Cr2B (Fddd), +4.5% uniaxial strain along [100], other dimensions held | HSE06 | DOS within ~0.4 eV of E$_{F}$ 0.490 states/eV per atom | elastic strain energy 31.70 meV atom⁻¹ | axial stress under uniaxial loading (tensile positive) 23.49 GPa